Computed values

With SG4, we obtain for Ti3Nb2Zn [Cmmm, #65] a density of electronic states g(E) within roughly 0.2 eV on either side of the Fermi level of 1.346 states/eV per atom.

With r²SCAN+SOC, we obtain for Ba2IrZnN [P4/mmm] a density of electronic states g(E) within roughly 0.2 eV on either side of the Fermi level of 0.432 states/eV per atom.

With DFT-LDA, we obtain for Heusler MgNi2In a density of electronic states g(E) within roughly 0.2 eV on either side of the Fermi level of 0.592 states/eV per atom and an avg. Fermi velocity vF of 5.786 10⁵ m/s.

Calculations on LuAgSn [P63mc, #186] (using the ScAgSn cell parameters) with HSE12 yield a density of electronic states g(E) within roughly 0.2 eV on either side of the Fermi level of 0.100 states/eV per atom.

Calculations on Zr2FeIn [P4/mmm] with hybrid DFT (HSE06) (remark: doubtful: it relaxed to a cell whose proportions differ from the given one's by over 8%) yield a density of electronic states g(E) within roughly 0.2 eV on either side of the Fermi level of 0.399 states/eV per atom, a spin polarization P close to the Fermi level of 19.89 % and a largest atomic spin magnetic moment of 2.616 μ_B.

With HSE12s, we obtain for Ru2Mo3N5 [P-6m2, #187] a density of electronic states g(E) within roughly 0.2 eV on either side of the Fermi level of 0.542 states/eV per atom.

With DFT (r2SCAN), we obtain for CrPtS2 [R-3m, #166] (remark: doubtful: it relaxed to a cell whose proportions differ from the given one's by over 8%) a density of electronic states g(E) within roughly 0.2 eV on either side of the Fermi level of 0.417 states/eV per atom, an avg. Fermi velocity vF of 4.423 10⁵ m/s, a spin polarization P close to the Fermi level of 20.75 % and a largest atomic spin magnetic moment of 2.747 μ_B.

Calculations on Zr2Cu3Si [R-3m] (on the lattice of Zr2Rh3Si) with DFT (PBEsol) yield a density of electronic states g(E) within roughly 0.2 eV on either side of the Fermi level of 0.788 states/eV per atom, a spin polarization P close to the Fermi level of 0.97 %, a largest atomic spin magnetic moment of 0.578 μ_B, an orientationally averaged unscreened plasma frequency of 3.526 eV, an in-plane Drude plasma frequency of 3.305 eV and a bare c-axis plasma frequency ωp,c of 3.931 eV.

With hybrid DFT (HSE06), we obtain for Sr2CoAuN [P4/mmm, #123] a density of electronic states g(E) within roughly 0.2 eV on either side of the Fermi level of 0.388 states/eV per atom, a Hill-averaged shear modulus GH of 39.99 GPa, a Young's modulus (Voigt–Reuss–Hill average) of 101.5 GPa, a C11 of 122.3 GPa, a C12 of 28.25 GPa and a C13 of 30.40 GPa.

Calculations on CaAg2Ga3 [P6/mmm, #191] (using the CaPd2Ga3 cell parameters) with TM yield a density of electronic states g(E) within roughly 0.2 eV on either side of the Fermi level of 0.234 states/eV per atom.

With hybrid DFT (HSE06), we obtain for MnNi3S4 [P-43m] a density of electronic states g(E) within roughly 0.2 eV on either side of the Fermi level of 0.319 states/eV per atom, a Hill-averaged shear modulus GH of 32.89 GPa, a Young's modulus (Voigt–Reuss–Hill average) of 86.25 GPa, a C11 of 147.6 GPa, a C12 of 40.47 GPa and a C44 of 23.46 GPa.

Calculations on chromium diarsenide [C2/m, #12] with DFT (r2SCAN) yield a density of electronic states g(E) within roughly 0.2 eV on either side of the Fermi level of 0.377 states/eV per atom.

With vdW-DF-cx, we obtain for copper monoxide [P42/mmc, #131] (under biaxial strain of +3% in the (100) plane) a density of electronic states g(E) within roughly 0.2 eV on either side of the Fermi level of 0.558 states/eV per atom, an avg. Fermi velocity vF of 2.919 10⁵ m/s, an energy difference ΔE with respect to the unstrained lattice of 18.09 meV per atom and a mean in-plane stress σ∥ (positive = tensile) of 8.771 GPa.

With MS0, we obtain for Sn2S2SeTe [P3m1, #156] (uniaxial [1-100] strain of +0.5%) a density of electronic states g(E) within roughly 0.2 eV on either side of the Fermi level of 0.189 states/eV per atom.

Calculations on TiRu3 [P63/mmc] with r²SCAN+SOC yield a density of electronic states g(E) within roughly 0.2 eV on either side of the Fermi level of 1.146 states/eV per atom.

Calculations on ordered In0.5Ga0.5Sb [C222, #21] with DFT (r2SCAN) yield a density of electronic states g(E) within roughly 0.2 eV on either side of the Fermi level of 0.359 states/eV per atom and an avg. Fermi velocity vF of 11.36 10⁵ m/s.

Calculations on Hf2TiCN2 [I4/mmm] (on the lattice of Hf2ZrCN2) with optB88-vdW yield a density of electronic states g(E) within roughly 0.2 eV on either side of the Fermi level of 0.306 states/eV per atom.

With DFT (PBEsol), we obtain for ordered Sn0.375Si0.625 [R3m, #160] a density of electronic states g(E) within roughly 0.2 eV on either side of the Fermi level of 0.032 states/eV per atom, a Hill-averaged shear modulus GH of 41.06 GPa, a Young's modulus (Voigt–Reuss–Hill average) of 102.3 GPa, a C11 of 125.5 GPa, a C12 of 39.80 GPa and a C13 of 33.38 GPa.

Calculations on MgTiRuIr [F-43m, #216] (under biaxial strain of -2% in the (111) plane) with OFR2 yield a density of electronic states g(E) within roughly 0.2 eV on either side of the Fermi level of 0.669 states/eV per atom, an avg. Fermi velocity vF of 4.549 10⁵ m/s, an energy difference ΔE with respect to the unstrained lattice of 13.07 meV per atom and a mean in-plane stress σ∥ (positive = tensile) of -7.182 GPa.

Calculations on PdPtNi2GeSi [P4mm] (-1.6% uniaxial strain along [110]) with DFT (r2SCAN) yield a density of electronic states g(E) within roughly 0.2 eV on either side of the Fermi level of 0.171 states/eV per atom, an energy difference ΔE with respect to the unstrained lattice of 2.613 meV per atom and a uniaxial stress σ (positive in tension) of -4.033 GPa.

With WC, we obtain for LaZn2AlGe [Imm2, #44] a density of electronic states g(E) within roughly 0.2 eV on either side of the Fermi level of 0.372 states/eV per atom.

Calculations on VCoSi [P-62m, #189] with hybrid DFT (HSE06) yield a density of electronic states g(E) within roughly 0.2 eV on either side of the Fermi level of 0.152 states/eV per atom, a spin polarization P close to the Fermi level of 8.28 % and a largest atomic spin magnetic moment of 1.436 μ_B.

Calculations on Ca2AgIn [P4/mmm] with rev-vdW-DF2 yield a density of electronic states g(E) within roughly 0.2 eV on either side of the Fermi level of 0.668 states/eV per atom.

Calculations on AuCd2Ga [R3m] (on the lattice of AuIn2Ga) with DFT (PBEsol) yield a density of electronic states g(E) within roughly 0.2 eV on either side of the Fermi level of 0.379 states/eV per atom, an avg. Fermi velocity vF of 10.16 10⁵ m/s, an orientationally averaged unscreened plasma frequency of 7.136 eV, an in-plane Drude plasma frequency of 7.116 eV, a bare c-axis plasma frequency ωp,c of 7.176 eV and a ρ0λ averaged over transport directions of 10.80 10⁻¹⁶ Ω m².